Q: What does DFT (PBEsol) give for tetragonal MgZnSi2P4 (I-4, #82)?
A: The bulk modulus is 84 GPa.